Calculated properties

ordered Ti1.5Zr1.5N2 [Cm]; PW91; density of states N(E) averaged over approximately EF ± 0.4 eV 0.629 states/eV per atom
TaNbN2 [Amm2], neutral Nb-on-Ta antisite, under +3% of biaxial strain in the (11-20) plane, 32-atom cell; DFT (PBEsol); density of states N(E) averaged over approximately EF ± 0.4 eV 0.195 states/eV per atom
Cd2Al5 [I4/mmm], cadmium-site gallium (Ga_Cd), substituted fraction x = 1/10; revPBE+D3(BJ); density of states N(E) averaged over approximately EF ± 0.4 eV 0.377 states/eV per atom
LiFeP [P4/nmm], lithium-site copper (Cu_Li), doped with 25% copper; DFT (PBEsol); density of states N(E) averaged over approximately EF ± 0.4 eV 0.570 states/eV per atom
6R-CaSi2 [R-3m], calcium-site sodium (Na_Ca), substituted fraction x = 1/8; WC; density of states N(E) averaged over approximately EF ± 0.4 eV 0.174 states/eV per atom
Li2Mg3As2Se [P4/mmm], Sb substituting for Mg (9-fold site), 8.33% Sb; DFT (PBEsol); density of states N(E) averaged over approximately EF ± 0.4 eV 0.210 states/eV per atom
WIrO6 [P4/mmm], neutral tungsten-on-iridium antisite (W_Ir), supercell size: 32 atoms; DFT-LDA; density of states N(E) averaged over approximately EF ± 0.4 eV 0.386 states/eV per atom
BiSbTe3 [Cm]; PBE+D3(BJ); density of states N(E) averaged over approximately EF ± 0.4 eV 0.164 states/eV per atom
ordered Sn0.125Si0.875 [Pm]; TPSS; density of states N(E) averaged over approximately EF ± 0.4 eV 0.051 states/eV per atom
Fe4CoPtNi2 [P4/mmm], nickel-site boron (B_Ni) (next to 8 Fe and 4 Pt), substituted fraction x = 1/8; DFT (PBEsol); density of states N(E) averaged over approximately EF ± 0.4 eV 0.909 states/eV per atom; spin polarisation near the Fermi level -18.75 %; total magnetic moment per cell 51.67 μ_B; largest on-site spin moment 2.592 μ_B
Be3Ti [R-3m], titanium-site vanadium (20-fold site), doped with 11.1% vanadium; r2SCAN meta-GGA; density of states N(E) averaged over approximately EF ± 0.4 eV 0.330 states/eV per atom; spin polarisation near the Fermi level -0.97 %; total magnetic moment per cell 9.326 μ_B; largest on-site spin moment 1.279 μ_B
TaMoS4 [P-6m2], Br substituting for S (next to 3 Mo), 1 in 16; DFT-LDA; density of states N(E) averaged over approximately EF ± 0.4 eV 0.397 states/eV per atom